Simulation summary

C24H20BrNO3 in P1 | r2SCAN+rVV10 | C 2p orbital occupancy per atom 2.8 | centroid of the occupied C 2p PDOS (E_VBM = 0) -4.40 eV | H 1s orbital occupancy per atom 0.7 | centroid of the occupied H 1s PDOS (E_VBM = 0) -5.17 eV | O 2p orbital occupancy per atom 4.5 | centroid of the occupied O 2p PDOS (E_VBM = 0) -3.35 eV
Cs3(NH3)4F3 in #220 | r²SCAN | G 9.1 GPa | tensile modulus 24.1 GPa | Poisson ratio 0.33 | ρ 3.21 g/cm3 | bulk modulus 23.9 GPa | universal anisotropy factor AU 0.00